Relaxed structures from a DFT study of the aqueous cleavage of the Si-Si bond of SiF-Si under the dimer of a nine-atom cage cut from Si(100) and capped with H (a cluster model of silicon) by water; 3 further explicit waters

They can include metastable forms and fragments. Learned potentials proposed many of the starting structures.

An intermediate (1 F, 21 H, 4 O and 9 Si atoms, singlet), relaxed in B3LYP-D4 in a continuum of water:
35
pbc="F F F"
F 0.598 2.185 1.008
Si 0.904 0.353 0.709
Si 1.467 -1.995 0.249
Si -0.568 -3.13 -0.062
Si -1.498 -1.662 -1.638
Si -1.102 0.399 -0.587
Si -2.758 0.554 1.077
Si -1.895 -0.853 2.746
Si -1.853 -3.045 1.901
Si 0.319 -0.071 2.959
O 0.815 3.89 -0.977
O 2.643 0.66 -2.537
O 1.123 2.574 -3.082
O 2.456 0.827 0.146
H 2.211 -2.191 -1.041
H 2.303 -2.697 1.276
H -0.482 -4.538 -0.551
H -2.94 -1.888 -1.939
H -0.754 -1.778 -2.927
H -1.195 1.552 -1.53
H -4.118 0.145 0.622
H -2.865 1.949 1.596
H -2.669 -0.812 4.022
H -1.269 -3.959 2.926
H -3.244 -3.518 1.644
H 0.328 1.118 3.861
H 1.168 -1.113 3.607
H 0.737 3.277 -0.198
H 1.584 4.454 -0.796
H 2.29 -0.199 -2.821
H 1.741 1.74 -2.879
H 0.244 2.235 -3.331
H 1.002 3.128 -2.187
H 2.641 0.634 -1.541
H 2.64 1.772 0.28
